{"compound": "YB2C", "space_group": "Pbam, orthorhombic", "method": "r2SCAN", "magnetization M [μB per atom]": 0.00}
{"compound": "IrPt2B2", "space_group": "P63/mmc, hexagonal", "method": "r2SCAN", "magnetization M [μB per atom]": 0.00}
{"compound": "carbon dioxide", "space_group": "Cmce, orthorhombic", "method": "PBE0", "magnetization M [μB per atom]": 0.00}
{"compound": "LiMn2AsO6", "space_group": "R3, rhombohedral", "method": "r2SCAN", "magnetization M [μB per atom]": 0.20}